Task: estimate the r2SCAN result for La6ThZr7N14 (No. 148).
Answer: ρ 7.73 g/cm³, cohesive energy (E_coh) 6.64 eV/atom and total DOS at the Fermi energy 0.262 per eV per atom

Task: estimate the r2SCAN+rVV10 result for KLaGeO4 (Pnma).
Answer: ρ 4.44 g/cm³, formation energy ΔEcp relative to the most competing phases 0 meV atom⁻¹ and cohesive energy (E_coh) 5.58 eV/atom

Q: What does r2SCAN give for Ba4Nb9HO16 (No. 65)?
A: The ρ is 6.76 g/cm³, the formation energy ΔEcp relative to the most competing phases is 27 meV atom⁻¹, the cohesive energy (E_coh) is 6.48 eV/atom and the total DOS at the Fermi energy is 0.17 per eV per atom.

Measurements on ThN (Fm-3m) find a density of 11.9 g/cm³.
Q: What does PBEsol give for rocksalt thorium nitride (No. 225)?
A: The ρ is 12.15 g/cm³ and the total DOS at the Fermi energy is 0.51 per eV per atom.

Task: estimate the r2SCAN result for CaTa2O4 (No. 25).
Answer: ρ 8.90 g/cm³, formation energy ΔEcp relative to the most competing phases 100 meV atom⁻¹ and cohesive energy (E_coh) 7.00 eV/atom

Q: What does r2SCAN give for Ba2CaO3 (No. 164)?
A: The ρ is 5.39 g/cm³, the formation energy ΔEcp relative to the most competing phases is 89 meV atom⁻¹ and the cohesive energy (E_coh) is 5.27 eV/atom.

Task: estimate the r2SCAN result for Mg3Cu2Be (No. 227).
Answer: ρ 3.84 g/cm³, formation energy ΔEcp relative to the most competing phases 25 meV atom⁻¹, cohesive energy (E_coh) 2.87 eV/atom and total DOS at the Fermi energy 0.26 per eV per atom

Task: estimate the r2SCAN+rVV10 result for CuAu2TaTe4 (No. 111).
Answer: ρ 8.40 g/cm³, formation energy ΔEcp relative to the most competing phases 0 meV atom⁻¹ and cohesive energy (E_coh) 4.00 eV/atom

Q: What does r2SCAN give for Sc8Zr4Co2RuSnSi2 (No. 71)?
A: The ρ is 5.09 g/cm³, the cohesive energy (E_coh) is 5.11 eV/atom and the total DOS at the Fermi energy is 0.436 per eV per atom.

Q: What does r2SCAN+rVV10 give for CsZr2AlSiTe2 (No. 119)?
A: The ρ is 5.78 g/cm³, the formation energy ΔEcp relative to the most competing phases is 142 meV atom⁻¹, the cohesive energy (E_coh) is 4.65 eV/atom and the total DOS at the Fermi energy is 0.32 per eV per atom.

Q: What does r2SCAN+U give for LiNd3CuHf(SO4)4(TeO3)4 (No. 1)?
A: The ρ is 4.90 g/cm³ and the formation energy ΔEcp relative to the most competing phases is 27 meV atom⁻¹.

Task: estimate the r2SCAN result for ZrTiTaWN5 (No. 160).
Answer: ρ 10.27 g/cm³, cohesive energy (E_coh) 6.75 eV/atom and total DOS at the Fermi energy 0.193 per eV per atom

Q: What does r2SCAN give for DyTm3O6 (No. 206)?
A: The ρ is 8.94 g/cm³ and the formation energy ΔEcp relative to the most competing phases is 4 meV atom⁻¹.

Task: estimate the r2SCAN result for Ni2Pt3 (No. 166).
Answer: ρ 16.82 g/cm³, cohesive energy (E_coh) 5.32 eV/atom and total DOS at the Fermi energy 0.865 per eV per atom

Task: estimate the r2SCAN result for LaMg8 (I4/mmm).
Answer: ρ 2.49 g/cm³, formation energy ΔEcp relative to the most competing phases 64 meV atom⁻¹, cohesive energy (E_coh) 1.99 eV/atom and total DOS at the Fermi energy 0.30 per eV per atom

Task: estimate the r2SCAN result for Mg3Ti2H (No. 63).
Answer: ρ 2.76 g/cm³, formation energy ΔEcp relative to the most competing phases 90 meV atom⁻¹, cohesive energy (E_coh) 2.85 eV/atom and total DOS at the Fermi energy 0.48 per eV per atom

Task: estimate the r2SCAN result for YCo3Ga2 (Cmmm).
Answer: ρ 7.49 g/cm³, formation energy ΔEcp relative to the most competing phases 94 meV atom⁻¹, cohesive energy (E_coh) 4.29 eV/atom and total DOS at the Fermi energy 0.33 per eV per atom

Q: What does r2SCAN give for Sr3AlHO4 (No. 140)?
A: The ρ is 4.65 g/cm³, the formation energy ΔEcp relative to the most competing phases is -24 meV atom⁻¹ and the cohesive energy (E_coh) is 5.27 eV/atom.

Q: What does r2SCAN give for Hg2Zn2Ti9N8 (No. 164)?
A: The ρ is 7.36 g/cm³, the formation energy ΔEcp relative to the most competing phases is 31 meV atom⁻¹, the cohesive energy (E_coh) is 5.51 eV/atom and the total DOS at the Fermi energy is 0.47 per eV per atom.

Q: What does PBEsol give for Ta3WN4 (No. 187)?
A: The ρ is 15.52 g/cm³, the formation energy ΔEcp relative to the most competing phases is 64 meV atom⁻¹ and the total DOS at the Fermi energy is 0.36 per eV per atom.

Task: estimate the r2SCAN result for BaIn2O4 (Fd-3m).
Answer: ρ 6.36 g/cm³, formation energy ΔEcp relative to the most competing phases 65 meV atom⁻¹ and cohesive energy (E_coh) 4.71 eV/atom

Q: What does r2SCAN give for Sr15SiO16 (No. 160)?
A: The ρ is 4.84 g/cm³, the formation energy ΔEcp relative to the most competing phases is 107 meV atom⁻¹ and the cohesive energy (E_coh) is 5.27 eV/atom.

Q: What does r2SCAN+rVV10 give for SiNCl (No. 29)?
A: The ρ is 2.48 g/cm³, the formation energy ΔEcp relative to the most competing phases is -14 meV atom⁻¹ and the cohesive energy (E_coh) is 5.05 eV/atom.

Task: estimate the r2SCAN result for Na3Ga2(PO4)3 (No. 230).
Answer: ρ 4.05 g/cm³, formation energy ΔEcp relative to the most competing phases 13 meV atom⁻¹ and cohesive energy (E_coh) 5.02 eV/atom